Calculated properties

compound	symmetry	case	theory	quadrupolar coupling constant C_Q for nitrogen-14 [MHz]	N↑ − N↓ in the atom's Voronoi cell [electrons]
wurtzite GaN	P63mc	Ir on Ga's site, charge -1, spin 3/2, about C3v symmetry, nucleus: N with 3 Ga at 1.90 to 1.91 Å and 1 Ir at 2.14 Å, 2.14 Å from the atom with the most spin, mean of 3 alike	r²SCAN on HSE06 geometries	0.11	0.180
wurtzite AlN	P63mc	Ga on Al's site next to a vacancy of Al, charge -1, spin 1, about C1 symmetry, nucleus: N with 3 Al at 1.87 to 1.89 Å, with the most spin	r²SCAN on HSE06 geometries	5.03	0.760
h-boron nitride	P6_3/mmc	nearest-neighbor B_N–B_N pair, at the measured lattice, charge -1, spin 1/2, about Cs symmetry, nucleus: N with 3 B at 1.38 to 1.43 Å, 2.53 Å from the atom with the most spin	r²SCAN on HSE06 geometries	1.01	-0.002